{"compound": "In-Ga-Zn oxide (amorphous, 1:2:1 metal atomic ratio)", "system": "Ga atom (neighbours O at 1.83, 1.85, 1.85 and 1.85 Å; nearest metal In at 2.99 Å; 2.72 Å from the defect) at interstitial H (charge 0; as H on metal; nearest metals Zn at 1.9 Å, Ga at 2.7 Å, Ga at 3.0 Å, Ga at 3.2 Å and Zn at 3.4 Å)", "method": "HSE06 on r2SCAN geometries", "remark": "a learned potential made the glass; the structure isn't a minimum in HSE06; this form is never the stable one in HSE06", "s-like net spin within the atom's PAW radius [electrons]": -0.001, "n_p↑ − n_p↓ within the atomic PAW sphere [electrons]": -0.002, "on-site d spin population (PAW sphere) [electrons]": 0.001}